Simulation summary

compound & system & method & remark & result \\
\hline
amorphous In-Ga-Zn oxide (In:Ga:Zn = 1:1:2) & In atom (bonded to 5 O at 2.06 to 2.22 Å), defect-free, quenched sample 4 & r2SCAN & such values missed their lab check, which had only other elements; a learned potential made the glass & ¹¹⁵In NMR quadrupolar coupling parameter C_Q -266 MHz; asymmetry parameter η of the electric field gradient tensor 0.64 \\
InGaZnO4 in the amorphous state & In atom (bonded to 6 O at 2.14 to 2.38 Å), quenched structure 5, no defects & r2SCAN & such values missed their lab check, which had only other elements; a learned potential made the glass; the sign means little, as η is near 1 & ¹¹⁵In NMR quadrupolar coupling parameter C_Q 151 MHz; asymmetry parameter η of the electric field gradient tensor 0.94 \\
amorphous In-Ga-Zn-O (In:Ga:Zn = 10:1:1) & In atom (bonded to 5 O; 2.93 Å from the defect) at interstitial H (charge -1; as a hydroxyl; nearest metals In at 2.4 Å, In at 2.5 Å, In at 2.6 Å, In at 2.7 Å and In at 2.9 Å) & r2SCAN & such values missed their lab check, which had only other elements; a learned potential made the glass; the structure isn't a minimum in HSE06; it may ionize in a larger cell; metals trap two of the electrons, and in HSE06 such forms are almost never as stable as charge +1; includes a lasting rearrangement of the glass & ¹¹⁵In NMR quadrupolar coupling parameter C_Q -204 MHz; asymmetry parameter η of the electric field gradient tensor 0.54 \\
In2O3 in the amorphous state & In atom (bonded to 6 O; 3.64 Å from the defect) at interstitial H (charge -1; as H on metal; nearest metals In at 1.9 Å, In at 2.0 Å, In at 2.9 Å, In at 3.0 Å and In at 3.2 Å) & LAK on r²SCAN geometries & such values missed their lab check, which had only other elements; a learned potential made the glass; usually not the lowest form at this charge; the sign means little, as η is near 1 & ¹¹⁵In NMR quadrupolar coupling parameter C_Q 194 MHz \\
In-Zn-O in the amorphous phase (In:Zn at. ratio 1:1) & In atom (bonded to 5 O and 1 H; to 5 O without the defect; 1.98 Å from the defect) at an O vacancy holding two H (charge 0; as two H on metals; the missing O was bonded to 3 In and 1 Zn; nearest metals Zn at 1.9 Å, In at 2.1 Å, In at 2.2 Å, In at 2.7 Å and Zn at 3.2 Å) & r2SCAN & such values missed their lab check, which had only other elements; a learned potential made the glass & ¹¹⁵In NMR quadrupolar coupling parameter C_Q 237 MHz; asymmetry parameter η of the electric field gradient tensor 0.15 \\
amorphous In-Ga-Zn-O (In:Ga:Zn = 3:1:1) & In atom (bonded to 5 O at 2.01 to 2.33 Å), quenched structure 4, no defects & LAK on r²SCAN geometries & such values missed their lab check, which had only other elements; a learned potential made the glass & ¹¹⁵In NMR quadrupolar coupling parameter C_Q -349 MHz \\
amorphous In-Ga-Zn-O (In:Ga:Zn = 3:1:2) & In atom (bonded to 5 O; 3.91 Å from the defect) at an O vacancy holding one H (charge +1; as H on metal; the missing O was bonded to 2 In and 1 Ga; nearest metals In at 2.0 Å, In at 2.4 Å, Ga at 2.4 Å, Ga at 3.2 Å and Zn at 3.5 Å) & LAK on r²SCAN geometries & such values missed their lab check, which had only other elements; a learned potential made the glass; the sign means little, as η is near 1 & ¹¹⁵In NMR quadrupolar coupling parameter C_Q 137 MHz \\
In-Zn-O in the amorphous phase (In:Zn at. ratio 1:5) & In atom (bonded to 5 O at 2.03 to 2.27 Å), quenched structure 1, no defects & HSE06 on r²SCAN geometries & such values missed their lab check, which had only other elements; a learned potential made the glass & ¹¹⁵In NMR quadrupolar coupling parameter C_Q -341 MHz \\
amorphous In-Ga-Zn-O (In:Ga:Zn = 2:2:1) & In atom (bonded to 6 O at 2.07 to 2.44 Å), quenched structure 2, no defects & r2SCAN & such values missed their lab check, which had only other elements; a learned potential made the glass & ¹¹⁵In NMR quadrupolar coupling parameter C_Q 227 MHz; asymmetry parameter η of the electric field gradient tensor 0.61 \\
amorphous In-Ga oxide (In:Ga = 2:1) & In atom (bonded to 6 O; to 7 O without the defect; 2.39 Å from the defect) at an O vacancy (charge +2; the missing O was bonded to 3 In and 1 Ga; nearest metals Ga at 2.1 Å, In at 2.4 Å, In at 2.6 Å, Ga at 3.2 Å and In at 3.3 Å) & r2SCAN & such values missed their lab check, which had only other elements; a learned potential made the glass & ¹¹⁵In NMR quadrupolar coupling parameter C_Q 203 MHz; asymmetry parameter η of the electric field gradient tensor 0.79 \\
amorphous In-Ga-Zn-O (In:Ga:Zn = 5:1:6) & In atom (bonded to 6 O; to 5 O without the defect; 3.07 Å from the defect) at interstitial H (charge -1; as a hydroxyl; nearest metals Zn at 2.1 Å, In at 2.4 Å, Zn at 2.5 Å, Zn at 2.6 Å and Zn at 2.9 Å) & HSE06 on r²SCAN geometries & such values missed their lab check, which had only other elements; a learned potential made the glass; the structure isn't a minimum in HSE06; it may ionize in a larger cell; metals trap two of the electrons, and in HSE06 such forms are almost never as stable as charge +1; includes a lasting rearrangement of the glass & ¹¹⁵In NMR quadrupolar coupling parameter C_Q 114 MHz \\
amorphous In-Ga-Zn-O (In:Ga:Zn = 4:2:3) & In atom (with a share of the trapped electrons; neighbours O at 2.08, 2.13 and 2.17 Å; nearest metal In at 2.84 Å; 1.72 Å from the defect) at an O vacancy (charge 0; the missing O was bonded to 2 In and 2 Zn; nearest metals In at 1.7 Å, In at 2.2 Å, Zn at 2.2 Å, Zn at 2.6 Å and In at 3.4 Å) & HSE06 on r²SCAN geometries & such values missed their lab check, which had only other elements; a learned potential made the glass & ¹¹⁵In NMR quadrupolar coupling parameter C_Q -223 MHz; asymmetry parameter η of the electric field gradient tensor 0.53 \\
In-Ga-O in the amorphous phase (In:Ga at. ratio 3:1) & In atom (bonded to 5 O at 2.05 to 2.23 Å), quenched structure 1, no defects & r2SCAN & such values missed their lab check, which had only other elements; a learned potential made the glass; the sign means little, as η is near 1 & ¹¹⁵In NMR quadrupolar coupling parameter C_Q -120 MHz; asymmetry parameter η of the electric field gradient tensor 0.98 \\
amorphous In-Ga-Zn oxide (In:Ga:Zn = 2:1:1) & In atom (bonded to 5 O; 3.42 Å from the defect) at interstitial H (charge +1; as a hydroxyl; nearest metals Ga at 2.5 Å, In at 2.6 Å, In at 2.6 Å, Zn at 2.8 Å and In at 2.9 Å) & r2SCAN & such values missed their lab check, which had only other elements; a learned potential made the glass & ¹¹⁵In NMR quadrupolar coupling parameter C_Q -175 MHz; asymmetry parameter η of the electric field gradient tensor 0.26 \\
In-Ga-O in the amorphous phase (In:Ga at. ratio 1:1) & In atom (bonded to 5 O; to 6 O without the defect; 3.40 Å from the defect) at interstitial H (charge -1; as H on metal; nearest metals Ga at 1.8 Å, In at 2.0 Å, In at 2.7 Å, In at 3.1 Å and In at 3.4 Å) & r2SCAN & such values missed their lab check, which had only other elements; a learned potential made the glass; usually not the lowest form at this charge; includes a lasting rearrangement of the glass & ¹¹⁵In NMR quadrupolar coupling parameter C_Q 202 MHz; asymmetry parameter η of the electric field gradient tensor 0.21 \\
In-Zn-O in the amorphous phase (In:Zn at. ratio 5:1) & In atom (bonded to 5 O at 1.99 to 2.23 Å), quenched structure 2, no defects & r2SCAN & such values missed their lab check, which had only other elements; a learned potential made the glass & ¹¹⁵In NMR quadrupolar coupling parameter C_Q -136 MHz; asymmetry parameter η of the electric field gradient tensor 0.22 \\